{"compound": "K₂SrP₆", "space_group": "P6/mmm, No. 191", "method": "r2SCAN+rVV10 with independent particles and HSE06's gap, at long wavelengths", "IPA birefringence Δn(0) in the static limit": 0.578, "n(0) (IPA)": 2.52}